An O atom (bonded to 1 In, 1 Ga and 1 Zn; to 1 In, 1 Ga and 2 Zn without the defect; 1.85 Å from the defect) at interstitial H (charge +1; as a hydroxyl; nearest metals Zn at 2.4 Å, In at 2.6 Å, Zn at 2.8 Å, Ga at 3.2 Å and Ga at 3.4 Å) in amorphous In-Ga-Zn-O (In:Ga:Zn = 3:2:1) was studied in HSE06 on r2SCAN geometries (remark: such values missed their lab check; a learned potential made the glass), where its ¹⁷O quadrupole coupling constant (C_Q) equals 4.12 MHz.
An O atom (bonded to 2 In, 1 Ga and 1 Zn; 2.67 Å from the defect) at an O vacancy holding two H (charge 0; as two H on metals; the missing O was bonded to 1 In, 1 Ga and 2 Zn; nearest metals Ga at 1.6 Å, Zn at 1.9 Å, In at 2.5 Å, Zn at 2.7 Å and Zn at 3.4 Å) in amorphous In-Ga-Zn oxide (In:Ga:Zn = 4:2:3) was studied in r²SCAN (remark: such values missed their lab check; a learned potential made the glass), where its ¹⁷O quadrupole coupling constant (C_Q) equals -2.34 MHz and its electric field gradient asymmetry parameter equals 0.59.
An O atom (bonded to 1 In and 2 Ga; 2.59 Å from the defect) at an O vacancy holding one H (charge -1; as H on metal; the missing O was bonded to 1 In and 2 Ga; nearest metals In at 1.8 Å, Ga at 1.8 Å, Ga at 2.4 Å, Ga at 3.2 Å and Ga at 3.3 Å) in amorphous In-Ga-Zn-O (In:Ga:Zn = 1:4:1) was studied in HSE06 on r2SCAN geometries (remark: such values missed their lab check; a learned potential made the glass; metals trap two of the electrons, and in HSE06 such forms are almost never as stable as charge +1), where its ¹⁷O quadrupole coupling constant (C_Q) equals 6.09 MHz.
Within r²SCAN, an O atom (bonded to 2 Ga and 1 Zn; 3.78 Å from the defect) at interstitial H (charge +1; as a hydroxyl; nearest metals Zn at 2.3 Å, Zn at 2.4 Å, Ga at 2.5 Å, Zn at 2.8 Å and Zn at 3.0 Å) in Ga-Zn-O in the amorphous phase (Ga:Zn at. ratio 1:2) (remark: such values missed their lab check; a learned potential made the glass) is found to have a ¹⁷O quadrupole coupling constant (C_Q) of 4.50 MHz and an electric field gradient asymmetry parameter of 0.32.
An O atom (bonded to 3 Zn; to 4 Zn without the defect; 1.61 Å from the defect) at interstitial H (charge +1; as a hydroxyl; nearest metals Zn at 2.3 Å, Zn at 2.4 Å, Zn at 2.6 Å, Zn at 2.7 Å and Zn at 2.8 Å) in In-Zn-O in the amorphous phase (In:Zn at. ratio 1:5) was studied in HSE06 on r2SCAN geometries (remark: such values missed their lab check; a learned potential made the glass; includes a lasting rearrangement of the glass), where its ¹⁷O quadrupole coupling constant (C_Q) equals 3.09 MHz.
Within r²SCAN, an O atom (bonded to 3 In and 1 Zn; 2.99 Å from the defect) at interstitial H (charge +1; as a hydroxyl; nearest metals In at 2.5 Å, In at 2.7 Å, In at 2.8 Å, Zn at 2.9 Å and Zn at 3.1 Å) in amorphous In-Ga-Zn-O (In:Ga:Zn = 2:1:3) (remark: such values missed their lab check; a learned potential made the glass) is found to have a ¹⁷O quadrupole coupling constant (C_Q) of 4.26 MHz and an electric field gradient asymmetry parameter of 0.80.
An O atom (bonded to 1 In, 1 Ga and 2 Zn; 3.51 Å from the defect) at interstitial H (charge +1; as a hydroxyl; nearest metals Zn at 2.3 Å, Zn at 2.4 Å, Ga at 2.8 Å, Zn at 3.1 Å and Ga at 3.2 Å) in amorphous In-Ga-Zn-O (In:Ga:Zn = 1:1:2) was studied in LAK on r2SCAN geometries (remark: such values missed their lab check; a learned potential made the glass), where its ¹⁷O quadrupole coupling constant (C_Q) equals 3.78 MHz.
Within LAK on r2SCAN geometries, an O atom (bonded to 3 In and 1 Zn; 2.57 Å from the defect) at an O vacancy with one H 3.7 Å away (charge -1; as H on metal; the missing O was bonded to 4 In; the metals nearest to the vacant site are Ga at 1.7 Å, In at 1.7 Å, In at 1.8 Å, In at 3.2 Å and Zn at 3.6 Å) in amorphous In-Ga-Zn-O (In:Ga:Zn = 4:1:1) (remark: such values missed their lab check; a learned potential made the glass; it may ionize in a larger cell; metals trap two of the electrons, and in HSE06 such forms are almost never as stable as charge +1) is found to have a ¹⁷O quadrupole coupling constant (C_Q) of 1.29 MHz.
Within HSE06 on r2SCAN geometries, an O atom (of a hydroxyl; neighbours In at 2.11 Å (which has 5 O), In at 2.18 Å (5 O), In at 2.27 Å (6 O); H at 0.995 Å; 0.99 Å from the defect) at interstitial H (charge -1; as a hydroxyl; nearest metals Ga at 2.3 Å, Ga at 2.6 Å, In at 2.6 Å, Ga at 2.7 Å and In at 2.7 Å) in In-Ga-O in the amorphous phase (In:Ga at. ratio 1:1) (remark: such values missed their lab check; a learned potential made the glass; metals trap two of the electrons, and in HSE06 such forms are almost never as stable as charge +1; includes a lasting rearrangement of the glass) is found to have a ¹⁷O quadrupole coupling constant (C_Q) of -3.80 MHz and an electric field gradient asymmetry parameter of 0.82.
An O atom (bonded to 2 Ga and 1 Zn; 2.77 Å from the defect) at an O vacancy (charge +2; the missing O was bonded to 2 Ga and 1 Zn; nearest metals Ga at 1.9 Å, Ga at 2.2 Å, Zn at 2.5 Å, Ga at 3.4 Å and Ga at 3.5 Å) in Ga-Zn-O in the amorphous phase (Ga:Zn at. ratio 2:1) was studied in r²SCAN (remark: such values missed their lab check; a learned potential made the glass), where its ¹⁷O quadrupole coupling constant (C_Q) equals 4.73 MHz and its electric field gradient asymmetry parameter equals 0.79.
An O atom (bonded to 2 Ga and 1 Zn; 3.43 Å from the defect) at an O vacancy (charge 0; the missing O was bonded to 2 Ga and 1 Zn; nearest metals Ga at 1.6 Å, Ga at 1.9 Å, Zn at 2.6 Å, Ga at 3.0 Å and Ga at 3.1 Å) in amorphous In-Ga-Zn oxide (In:Ga:Zn = 1:2:1) was studied in LAK on r2SCAN geometries (remark: such values missed their lab check; a learned potential made the glass), where its ¹⁷O quadrupole coupling constant (C_Q) equals 5.07 MHz.
Within HSE06 on r2SCAN geometries, an O atom (bonded to 3 Ga; 2.74 Å from the defect) at interstitial H (charge -1; as H on metal; nearest metals Ga at 1.7 Å, Ga at 1.9 Å, Ga at 2.7 Å, Ga at 3.3 Å and Ga at 3.4 Å) in Ga-Zn-O in the amorphous phase (Ga:Zn at. ratio 5:1) (remark: such values missed their lab check; a learned potential made the glass; usually not the lowest form at this charge) is found to have a ¹⁷O quadrupole coupling constant (C_Q) of 6.33 MHz.
An O atom (bonded to 1 In, 1 Ga and 1 Zn; 2.69 Å from the defect) at an O vacancy (charge +2; the missing O was bonded to 1 In, 1 Ga and 1 Zn; nearest metals Ga at 1.8 Å, Zn at 2.1 Å, In at 2.4 Å, Zn at 3.3 Å and In at 3.4 Å) in amorphous In-Ga-Zn-O (In:Ga:Zn = 5:1:3) was studied in HSE06 on r2SCAN geometries (remark: such values missed their lab check; a learned potential made the glass; the sign means little, as η is near 1), where its ¹⁷O quadrupole coupling constant (C_Q) equals -2.88 MHz.
Within LAK on r2SCAN geometries, an O atom (bonded to 3 Ga; 2.59 Å from the defect) at an O vacancy with one H 2.6 Å away (charge -1; as H on metal; the missing O was bonded to 4 Ga; the metals nearest to the vacant site are Ga at 1.5 Å, Ga at 1.8 Å, Ga at 2.3 Å, Ga at 2.3 Å and Ga at 3.3 Å) in amorphous-phase Ga2O3 (remark: such values missed their lab check; a learned potential made the glass; metals trap two of the electrons) is found to have a ¹⁷O quadrupole coupling constant (C_Q) of 4.32 MHz.
Within r²SCAN, an O atom (bonded to 1 In and 2 Zn; 3.78 Å from the defect) at an O vacancy holding one H (charge -1; as H on metal; the missing O was bonded to 2 Ga and 1 Zn; nearest metals Ga at 1.5 Å, Ga at 1.5 Å, Zn at 2.0 Å, Zn at 3.8 Å and In at 3.8 Å) in amorphous InGaZnO4 (remark: such values missed their lab check; a learned potential made the glass; metals trap two of the electrons, and in HSE06 such forms are almost never as stable as charge +1) is found to have a ¹⁷O quadrupole coupling constant (C_Q) of 5.02 MHz and an electric field gradient asymmetry parameter of 0.63.
An O atom (bonded to 1 In and 3 Zn; 2.99 Å from the defect) at an O vacancy holding one H (charge -1; as H on metal; the missing O was bonded to 2 In and 2 Zn; nearest metals Zn at 2.1 Å, In at 2.2 Å, In at 2.3 Å, Zn at 2.8 Å and Zn at 3.0 Å) in In-Zn-O in the amorphous phase (In:Zn at. ratio 1:3) was studied in LAK on r2SCAN geometries (remark: such values missed their lab check; a learned potential made the glass; it may ionize in a larger cell; metals trap two of the electrons, and in HSE06 such forms are almost never as stable as charge +1), where its ¹⁷O quadrupole coupling constant (C_Q) equals -2.03 MHz.
An O atom (bonded to 4 Zn at 1.93 to 2.11 Å) in amorphous Ga-Zn oxide (Ga:Zn = 1:5) (defect-free, quenched sample 4) was studied in LAK on r2SCAN geometries (remark: such values missed their lab check; a learned potential made the glass), where its ¹⁷O quadrupole coupling constant (C_Q) equals -2.23 MHz.
Within r2SCAN with semicore states, an O atom (bonded to 3 In and 1 Ga at 2.02 to 2.28 Å) in amorphous In-Ga oxide (In:Ga = 2:1) (defect-free, quenched sample 7) (remark: such values missed their lab check; a learned potential made the glass) is found to have a ¹⁷O quadrupole coupling constant (C_Q) of 1.94 MHz.
An O atom (bonded to 1 In and 3 Zn; 3.18 Å from the defect) at an O vacancy (charge +2; the missing O was bonded to 2 In and 2 Zn; nearest metals In at 2.2 Å, Zn at 2.2 Å, In at 2.3 Å, Zn at 2.8 Å and Zn at 3.4 Å) in In-Zn-O in the amorphous phase (In:Zn at. ratio 1:2) was studied in LAK on r2SCAN geometries (remark: such values missed their lab check; a learned potential made the glass; the sign means little, as η is near 1), where its ¹⁷O quadrupole coupling constant (C_Q) equals 2.09 MHz.
Within r²SCAN, an O atom (bonded to 2 In and 1 Ga; 3.94 Å from the defect) at interstitial H (charge -1; as H on metal; nearest metals In at 1.9 Å, In at 1.9 Å, In at 2.8 Å, Ga at 3.0 Å and Ga at 3.1 Å) in amorphous In-Ga-Zn oxide (In:Ga:Zn = 2:3:1) (remark: such values missed their lab check; a learned potential made the glass; usually not the lowest form at this charge; includes a lasting rearrangement of the glass) is found to have a ¹⁷O quadrupole coupling constant (C_Q) of 3.70 MHz and an electric field gradient asymmetry parameter of 0.44.
An O atom (bonded to 2 In and 2 Zn at 1.96 to 2.19 Å) in amorphous In-Ga-Zn-O (In:Ga:Zn = 1:1:4) (defect-free, melt-quenched sample 5) was studied in LAK on r2SCAN geometries (remark: such values missed their lab check; a learned potential made the glass), where its ¹⁷O quadrupole coupling constant (C_Q) equals -1.64 MHz.
Within r²SCAN, an O atom (bonded to 2 Ga and 2 Zn; 3.86 Å from the defect) at interstitial H (charge +1; as a hydroxyl; nearest metals Ga at 2.3 Å, Ga at 2.3 Å, Zn at 2.4 Å, Ga at 2.7 Å and Zn at 3.0 Å) in amorphous Ga-Zn oxide (Ga:Zn = 1:1) (remark: such values missed their lab check; a learned potential made the glass; includes a lasting rearrangement of the glass) is found to have a ¹⁷O quadrupole coupling constant (C_Q) of 3.72 MHz and an electric field gradient asymmetry parameter of 0.07.
Within HSE06 on r2SCAN geometries, an O atom (neighbours Zn at 1.98 Å (which has 4 O), In at 2.17 Å (5 O), In at 2.21 Å (6 O), In at 2.32 Å (6 O); 2.87 Å from the defect) at interstitial H (charge -1; as H on metal; nearest metals In at 1.8 Å, Zn at 2.2 Å, Zn at 2.5 Å, In at 2.7 Å and In at 3.0 Å) in amorphous In-Zn oxide (In:Zn = 2:1) (remark: such values missed their lab check; a learned potential made the glass; usually not the lowest form at this charge; includes a lasting rearrangement of the glass; the sign means little, as η is near 1) is found to have a ¹⁷O quadrupole coupling constant (C_Q) of -2.34 MHz and an electric field gradient asymmetry parameter of 0.90.
Within LAK on r2SCAN geometries, an O atom (bonded to 3 In; 3.31 Å from the defect) at interstitial H (charge -1; as a hydroxyl; nearest metals In at 2.5 Å, In at 2.6 Å, In at 2.7 Å, In at 2.9 Å and In at 3.0 Å) in amorphous-phase In2O3 (remark: such values missed their lab check; a learned potential made the glass; it may ionize in a larger cell; metals trap two of the electrons, and in HSE06 such forms are almost never as stable as charge +1) is found to have a ¹⁷O quadrupole coupling constant (C_Q) of 3.58 MHz.
An O atom (bonded to 1 In and 2 Zn; 3.92 Å from the defect) at an O vacancy holding two H (charge +2; as one H on metal and a hydroxyl; the missing O was bonded to 3 In; nearest metals In at 1.9 Å, In at 2.2 Å, In at 2.7 Å, In at 3.1 Å and In at 3.3 Å) in In-Zn-O in the amorphous phase (In:Zn at. ratio 5:1) was studied in HSE06 on r2SCAN geometries (remark: such values missed their lab check; a learned potential made the glass), where its ¹⁷O quadrupole coupling constant (C_Q) equals 4.30 MHz.
An O atom (bonded to 2 In and 2 Ga; 2.58 Å from the defect) at an O vacancy (charge 0; the missing O was bonded to 3 In and 1 Ga; nearest metals In at 1.8 Å, In at 2.0 Å, Ga at 2.1 Å, In at 2.7 Å and Ga at 3.7 Å) in In-Ga-O in the amorphous phase (In:Ga at. ratio 3:1) was studied in r²SCAN (remark: such values missed their lab check; a learned potential made the glass; it may ionize in a larger cell), where its ¹⁷O quadrupole coupling constant (C_Q) equals 2.95 MHz and its electric field gradient asymmetry parameter equals 0.45.
An O atom (bonded to 3 Ga; 2.51 Å from the defect) at an O vacancy holding two H (charge 0; as two H on metals; the missing O was bonded to 1 In and 2 Ga; nearest metals Ga at 1.6 Å, Ga at 2.1 Å, In at 2.4 Å, Ga at 3.2 Å and Ga at 3.6 Å) in amorphous In-Ga oxide (In:Ga = 1:5) was studied in LAK on r2SCAN geometries (remark: such values missed their lab check; a learned potential made the glass), where its ¹⁷O quadrupole coupling constant (C_Q) equals 3.82 MHz.
An O atom (bonded to 2 Ga and 1 Zn; 2.63 Å from the defect) at interstitial H (charge -1; as H on metal; nearest metals Zn at 1.8 Å, In at 2.0 Å, Zn at 2.6 Å, Ga at 2.8 Å and Ga at 2.9 Å) in amorphous In-Ga-Zn-O (In:Ga:Zn = 1:3:2) was studied in HSE06 on r2SCAN geometries (remark: such values missed their lab check; a learned potential made the glass; usually not the lowest form at this charge), where its ¹⁷O quadrupole coupling constant (C_Q) equals 5.31 MHz.
Within r²SCAN, an O atom (bonded to 1 In and 3 Zn; 3.82 Å from the defect) at an O vacancy holding one H (charge -1; as H on metal; the missing O was bonded to 2 In and 2 Zn; nearest metals Zn at 1.8 Å, In at 1.9 Å, In at 1.9 Å, Zn at 2.5 Å and Zn at 3.1 Å) in amorphous In-Ga-Zn-O (In:Ga:Zn = 5:1:6) (remark: such values missed their lab check; a learned potential made the glass; the structure isn't a minimum in HSE06; metals trap two of the electrons, and in HSE06 such forms are almost never as stable as charge +1; the sign means little, as η is near 1) is found to have a ¹⁷O quadrupole coupling constant (C_Q) of -0.92 MHz and an electric field gradient asymmetry parameter of 0.98.
Within r²SCAN, an O atom (bonded to 2 In, 1 Ga and 1 Zn; 3.17 Å from the defect) at an O vacancy (charge 0; the missing O was bonded to 4 In; nearest metals In at 1.8 Å, In at 1.9 Å, In at 2.3 Å, In at 2.8 Å and Zn at 3.8 Å) in amorphous In-Ga-Zn-O (In:Ga:Zn = 3:1:1) (remark: such values missed their lab check; a learned potential made the glass; the structure isn't a minimum in HSE06; includes a lasting rearrangement of the glass) is found to have a ¹⁷O quadrupole coupling constant (C_Q) of 1.54 MHz and an electric field gradient asymmetry parameter of 0.64.
An O atom (bonded to 4 In; 2.97 Å from the defect) at interstitial H (charge -1; as a hydroxyl; nearest metals Zn at 2.3 Å, Zn at 2.5 Å, In at 2.8 Å, Zn at 3.3 Å and In at 3.3 Å) in In-Zn-O in the amorphous phase (In:Zn at. ratio 1:1) was studied in LAK on r2SCAN geometries (remark: such values missed their lab check; a learned potential made the glass; it may ionize in a larger cell; metals trap two of the electrons, and in HSE06 such forms are almost never as stable as charge +1), where its ¹⁷O quadrupole coupling constant (C_Q) equals -2.98 MHz.
An O atom (bonded to 2 In and 1 Zn; 3.44 Å from the defect) at an O vacancy with one H 2.5 Å away (charge -1; as H on metal; the missing O was bonded to 3 In and 1 Ga; the metals nearest to the vacant site are Ga at 1.6 Å, In at 2.1 Å, In at 2.2 Å, In at 2.4 Å and In at 3.6 Å) in amorphous In-Ga-Zn-O (In:Ga:Zn = 10:1:1) was studied in r²SCAN (remark: such values missed their lab check; a learned potential made the glass; the structure isn't a minimum in HSE06; metals trap two of the electrons, and in HSE06 such forms are almost never as stable as charge +1), where its ¹⁷O quadrupole coupling constant (C_Q) equals 3.68 MHz and its electric field gradient asymmetry parameter equals 0.34.